Simulation summary

RPBE//rev-vdW-DF2 predicts that decomposition of adsorbed OCH(O)NCHO to adsorbed NCHO and adsorbed HCOO on the Cu(111) surface (remark: not checked against measurements) has a ΔE_rxn (species adsorbed separately) of -0.72 eV.
LC-ωPBE-D3(BJ)/SMD//B3LYP-D4 predicts that the reaction of the F⁻ anion with Al(OH)2(H2O)–NHAl(OH)2(H2O) (model compound for AlN) that cleaves the Al–N linkage in water (with 3 extra explicit water molecules and 1 M etchant, route where the new group first attaches to the metal) (remark: this method missed its lab check; the change with temperature is unreliable; the metal has fewer neighbors than in many solids, so may react far more easily than its film; the metal may hold too few waters; ωB97M-V's barriers on metals are below measured ones; forms with a further bridge, which can be much lower, were left out) has a log10 k (Eyring, per bond, k in s⁻¹, 80 °C, 1 M etchant) of 4.5.
ωB97M-V/C-PCM//B3LYP-D4 with no outer waters gives the reaction [Ba(H2O)9]²⁺ + C5H7O2⁻ ⇌ [Ba(C5H7O2)(H2O)7]⁺ + 2 H2O in aqueous solution (ligand, in any protonation state: acetylacetonate) (remark: the same calculation in ωB97M-V/SMD missed its lab check) a log K for binding at 25 °C of 8.2.
DFT-r2SCAN gives an O atom (bonded to 1 In and 2 Zn; 3.39 Å from the defect) at an O vacancy (charge +2; the missing O was bonded to 1 In and 2 Zn; nearest metals In at 2.4 Å, Zn at 2.4 Å, Zn at 2.7 Å, In at 3.6 Å and In at 3.7 Å) in amorphous InZnO_x (In/Zn = 5/1) (remark: such values missed their lab check; a learned potential made the glass) a nuclear quadrupole coupling constant C_Q of ¹⁷O of 3.05 MHz and a quadrupolar asymmetry parameter η_Q of 0.14.
PBE0-D3(BJ) on r2SCAN+rVV10 geometries predicts that the reaction Si-O + HBr → Si-Br + H-O of one molecule with one Si-O bond in OSG (SiCOH) with two methyl groups per three Si atoms (modeled as Si27C18O45H54) (for one representative 1.61 Å Si–O bond, attacked Si coordinated by 4 O, leaving O by 2 Si, Si–O–Si angle 145°) (remark: the glass is a bond-switching model) has a calculated band gap at Γ of the host cell before the molecule is added of 7.88 eV, a calculated HOMO–LUMO gap of the reactant-complex cell at Γ of 7.69 eV, a calculated HOMO–LUMO gap of the transition-state cell at Γ of 7.26 eV and a calculated product-state energy gap of the cell at the Gamma point of 7.79 eV.
HSE06 on r2SCAN geometries gives an O atom (bonded to 2 In, 1 Ga and 1 Zn; 3.04 Å from the defect) at an O vacancy holding one H (charge +1; as H on metal; the missing O was bonded to 2 In and 2 Zn; nearest metals Zn at 1.7 Å, In at 2.5 Å, In at 2.7 Å, Zn at 2.8 Å and Ga at 3.1 Å) in amorphous In-Ga-Zn oxide (In:Ga:Zn = 5:1:3) (remark: such values missed their lab check; a learned potential made the glass; includes a lasting rearrangement of the glass) a nuclear quadrupole coupling constant C_Q of ¹⁷O of -3.48 MHz.
DFT-r2SCAN gives N_O in a-InGaZnO4 (cooling rate 270 K/ps) (fourfold O site in the pristine host, with Ga at 1.84 Å, Zn at 2.05 and 2.18 Å, and In at 2.14 Å) (remark: a learned potential made the glass; not checked against measurements, and a related check on crystals missed; a single hole may be bound too weakly; one site in one model) a (0/-) level's depth below the conduction band minimum of 0.74 eV and a (0/-) level relative to the valence band maximum of 0.49 eV.
rev-vdW-DF2 gives CH2CO adsorbed on the Ni(111) surface a ΔE_ZPE upon adsorption of 0.04 eV, a Bader charge on the adsorbate (net) of -0.56 e, an adsorbate-induced work function change, one adsorbate per 0.85 nm² of -0.18 eV and a maximum harmonic vibrational wavenumber of the adsorbate of 3007 1/cm.
PBEsol on rescaled r2SCAN geometries gives the H_i–H_i defect pair in Ru (No. 194) (96-atom host supercell) (remark: not checked against measurements) a binding energy E_b in the most energetically favorable arrangement identified (positive values indicate attraction) of 0.005 eV.
r2SCAN-D4//ωB97X-D3(BJ) predicts that the gas-phase dissociative ionization e⁻ + Fe(C4H6)(CO)3 → Fe(CO)3⁺ + 1,3-C4H6 + 2 e⁻ (ligand: butadiene) (remark: not checked against measurements) has a thermodynamic threshold (T = 0 K) of 10.50 eV.
DFT-HSE06 predicts that Gd-doped wurtzite Al0.83Sc0.17N with Gd on 2.08% of cation sites (zero stress, one Al39Sc8GdN48 special quasirandom structure (SQS)) (remark: this method missed its lab check; 4f levels left out) has a calculated band gap (counting any defect levels) of 5.1 eV.
RPBE//rev-vdW-DF2 predicts that the reaction Rh(EtCp)(CO)2(g) → Rh(s) + cyclo[C(CHCH3)CHCHCHCH](g) + 2 CO(g) + 1/2 H2(g) (remark: this method missed its lab check, putting depositions too far uphill) has a ΔE_rxn (electronic) of 2.40 eV, a reaction free energy at 200 °C with each gas at 1 bar of 0.40 eV, a reaction free energy at 300 °C with each gas at 1 bar of 0.04 eV and a reaction free energy at 400 °C with each gas at 1 bar of -0.32 eV.
r2SCAN+rVV10 predicts that WCl5 adsorbed on OH-terminated amorphous Al2O3 (7.2 OH nm⁻²) (associative (non-dissociative) adsorption at 0.90 nm⁻²) (remark: one small patch, and a learned potential made the glass; the surface is metastable, as it has a lower form) has a Bader charge on the adsorbate (net, positive for electron loss) of -0.17 e, a ΔE_vac on adsorption of 0.79 eV and an adsorbate spin magnetic moment from Hirshfeld partitioning (absolute value) of 0.99 μB.
r2SCAN+rVV10 predicts that the band of the Si-O stretch of OH bonded to Si (mixed with the torsion of OH bonded to Si; motion of the slab's own bonds; 2 modes per cell) at the reacting site after the step O-H* + Hf(NEtMe)4 → O-Hf(NEtMe)3* + HNEtMe on hydroxylated α-cristobalite SiO2(101) (single silanols, 4.9 OH/nm²) (1.6 nm² surface cell) (remark: such values missed their lab check in r2SCAN+rVV10; the product may have lower forms) has an ω_harm (intensity-weighted mean) of 977 1/cm and a harmonic wavenumber ν̃ of the deuterated analogue (D instead of H) of 893 1/cm.
optB88-vdW//rev-vdW-DF2 predicts that Al(CH3)2F* on RuAl(100) (Al-terminated) with 13.0 F per nm² pre-adsorbed (supercell area of 1.07 nm²) (remark: the same calculation in rev-vdW-DF2 missed its lab check on clean surfaces; the layer rearranges into a higher form than its reference, and a lower one may exist; an adsorbed state may be short-lived) has a ΔE_ads (negative for stable adsorption) of 0.29 eV and a shift in adsorption energy vs. the clean surface (positive if weaker) of 2.22 eV.
PBEsol on r2SCAN geometries predicts that solute Ru atoms in tungsten carbide WC (No. 187) (chemical potentials bounded by the elemental phases or spontaneous vacancy formation, competing compounds not considered) (remark: not checked against measurements) has an activation energy for interstitial diffusion at equilibrium under W-rich conditions, referenced to the most stable site of 10.37 eV and an activation energy for interstitial diffusion at equilibrium under C-rich conditions, referenced to the most stable site of 10.87 eV.
RPBE on r2SCAN+rVV10 geometries predicts that WZ GaN(0001) between B-terminated ZrB2(0001) plates with no voltage across them (8 cation layers, AlB2-type ZrB2 pseudomorphic to the film, single ferroelectric domain, abrupt junctions) (remark: the same calculation in r2SCAN+rVV10 missed its lab check; sensitive to the k-mesh; a band edge is near the Fermi level in r2SCAN+rVV10, so carriers may spill into the film; includes any change in the interface's bonding) has a switching-induced shift of the electron injection barrier (P away from minus toward the electrode) of -1.25 eV.
optB86b-vdW on r2SCAN geometries gives vacancy-mediated cobalt diffusion in titanium boride TiB2 (No. 191) (substituting for Ti, as a complex with a vacant Ti site) (remark: not checked against measurements; may not be converged with the cell's size) a solute–vacancy binding energy (positive = attractive) of 0.19 eV.
BEEF-vdW on rescaled rev-vdW-DF2 geometries predicts that one Ag atom filling a single Rh vacancy 4.3 Å beneath the Al/Rh-terminated (110) facet of RhAl (remark: the same calculation in rev-vdW-DF2 missed its lab check on pure metals) has an E_f(Ag_Rh) with respect to solid Ag and Rh of 2.65 eV.
r2SCAN+rVV10 gives a surface Si atom (bonded to 2 Ge, and to 2 O of the adsorbate; 4.3 Å below the adsorbate-free surface's top heavy atom) beside reacted O3 (split into 3 × O (on Si)) on Si0.5Ge0.5(100) with OH and H coadsorbed at the Si and Ge sites, respectively, of every dimer, on alternate sides of the row (coverage 0.82 × 10¹⁴ cm⁻²) (remark: one random arrangement of the alloy; other products may be lower) a shortest Si–Ge bond of 2.34 Å, a longest Si-Ge bond distance of 2.38 Å and a surface–adsorbate Si–O bond length of 1.62 Å.
ωB97M-V//ωB97X-D3(BJ) predicts that gaseous FeF(CO)4 (name: tetracarbonylfluoroiron) (remark: not checked against measurements; far from the other functionals; a ground state's spin is unsure) has an adiabatic ionisation energy of 7.43 eV.
ωB97M-V//r2SCAN+rVV10 gives EtSH adsorbed on hydroxylated monoclinic HfO2(001), with 7.6 bridging OH per nm² (associative (non-dissociative) adsorption at 0.95 nm⁻²) (remark: not checked against measurements) a binding energy to the surface (negative if bound) of -0.93 eV.
transition-state theory on HSE06-D3(BJ)//r2SCAN+rVV10 predicts that the reaction MoCl5 → MoCl4* + Cl* at a full inhibitor layer of butanethiol (bound by BuSH + OH* → C4H9S* + H2O; 4.1 per nm²), less one molecule per cell, on amorphous WO3 with 4.1 OH per nm² (a model of tungsten's native oxide) (1.46 nm² cell, gas at 10 Pa) (remark: not checked against measurements; from a constrained structure, not a true saddle; one patch of a glass that a learned potential made; with estimated vibrations) has a log10 of the forward rate constant from the adsorbed state (s⁻¹) at 400 °C of 2.2.
r2SCAN+rVV10 predicts that Ga-doped wurtzite Al0.75Sc0.25N with Ga on 33.3% of cation sites (σ = 0, Al20Ga16Sc12N48 SQS (one configuration), lowest path found for P reversal of 48 f.u., no constraint on the path) (remark: not checked against measurements) has a ferroelectric switching energy barrier of 84.4 meV per formula unit.
transition-state theory on optB88-vdW//r2SCAN+rVV10 gives Mo(CO)6 adsorbed on H-passivated Si(100)-2×1 with each dimer atom bonded to one H (surface cell area 1.18 nm²) (remark: not checked against measurements) a base-10 logarithm of the rate constant for desorption of the intact molecule in s⁻¹ at 150 °C of 11.6 and a base-10 logarithm of the rate constant for desorption of the intact molecule in s⁻¹ at 250 °C of 12.5.
HSE06 on r2SCAN geometries gives I on O's site at the prismatic stacking fault on (11-20) in ZnO (P63mc) (with a shift of 1/2[1-101], charge +1) (remark: not checked against measurements) an E_seg at the site nearest the fault plane, negative for binding of -0.645 eV.
B3LYP-D4/C-PCM predicts that the first transition state in the aqueous cleavage of the Si-N bond of Si(NHSiH3)3-NH2 (a cluster model of silicon nitride) by water (helped by F⁻) (3 further explicit waters, etchant at 1 mol/L, associative path; at this point: Si-O forms) has a Si(central)–N(leaving) bond length of 1.828 Å, an abs(ν_imag) of 114 1/cm, a bond-forming Si–O distance of 2.634 Å and an angle between the forming bond and the leaving-group bond of 75 degrees.
r2SCAN + T-matrix and Boltzmann transport gives a chromium-for-silicon substitution in β-Si3N4 (No. 176) (neutral defect with 2 unpaired electrons, concentration 1 × 10²⁰ cm⁻³) (remark: this method missed its lab check; leaves out scattering by the defect's spin or reorientation; this method makes the pure crystal's conductivity far too high) a mean rate of pure mass-difference scattering of phonons by defects at 2 THz of 0.10 ns⁻¹, a mean rate of pure mass-difference scattering of phonons by defects at 3 THz of 0.75 ns⁻¹, a mean rate of pure mass-difference scattering of phonons by defects at 4 THz of 2.1 ns⁻¹, a mean rate of pure mass-difference scattering of phonons by defects at 6 THz of 20 ns⁻¹, a mean rate of pure mass-difference scattering of phonons by defects at 8 THz of 37 ns⁻¹ and a mean rate of pure mass-difference scattering of phonons by defects at 12 THz of 29 ns⁻¹.
r2SCAN-D4//ωB97X-D3(BJ) predicts that the gas-phase dissociative ionization e⁻ + MoCl5(NHtBu) → MoCl4(NHtBu) + Cl⁺ + 2 e⁻ (remark: not checked against measurements; the neutral has a lower form) has a thermodynamic threshold (T = 0 K) of 14.56 eV.
LAK on r2SCAN geometries gives an O atom (neighbours In at 2.03 Å (which has 4 O), In at 2.08 Å (4 O), In at 2.16 Å (6 O); 3.47 Å from the defect) at an O vacancy (charge +1; the missing O was bonded to 3 In and 1 Ga; nearest metals Ga at 1.7 Å, In at 2.2 Å, In at 2.5 Å, In at 2.9 Å and In at 3.4 Å) in In-Ga-Zn oxide (amorphous, 3:1:1 metal atomic ratio) (remark: not checked against measurements; a learned potential made the glass; this form is never the stable one in HSE06) an isotropic ¹⁷O hyperfine constant a_iso of -54.0 MHz, a principal ¹⁷O HFCC (smallest in magnitude) of -42.3 MHz, an intermediate-magnitude principal value of the ¹⁷O hyperfine tensor of -42.5 MHz and a principal ¹⁷O hyperfine coupling constant of largest magnitude of -77.2 MHz.
LC-ωPBE-D3(BJ)/SMD//B3LYP-D4 gives F⁻-induced Si–N bond scission in Si(NHSiH3)(NH2)2-NH2 (a cluster representing silicon nitride) in water (3 added explicit waters, c(etchant) = 1 mol/L, along the associative path) (remark: this method missed its lab check) a free energy of the pre-reaction complex with respect to the isolated reactants at 25 °C of 27.7 kJ mol⁻¹, a first transition-state free energy referenced to the reactants at infinite separation (silicon–fluorine bond formation, 25 °C) of 75.7 kJ mol⁻¹, a G_rel of the 1st intermediate (adduct, T = 25 °C, referenced to separated reactants) of 48.6 kJ mol⁻¹, a free energy of the hydrogen-transfer transition state TS2 with respect to the isolated reactants at 25 °C of 50.9 kJ mol⁻¹, a Gibbs energy ΔG of the 2nd intermediate (addition complex) relative to the infinitely separated reactants at 25 °C of 40.7 kJ mol⁻¹ and a G(TS3, Si-N breaking) − ΣG(isolated reactants) at 25 °C of 65.4 kJ mol⁻¹.
PBEsol on r2SCAN+rVV10 geometries gives rutile TiO2 with 2 Ti replaced by La and 2 interstitial hydrogen in a supercell of 8 formula units (lowest-energy configuration found, zero stress, space group P-1, axes of the ideal rutile cell with a ≤ b) (remark: not checked against measurements; the rutile cell is probably only metastable; the rutile cell is partly reconstructed) an average a-axis dynamical effective charge of titanium of 4.98 e, a mean Born effective charge Z*_bb of Ti of 5.30 e, a mean Z*_cc(Ti) of 6.24 e, an average a-axis dynamical effective charge of lanthanum of 4.39 e, a mean Born effective charge Z*_bb of La of 4.53 e and a mean Z*_cc(La) of 4.43 e.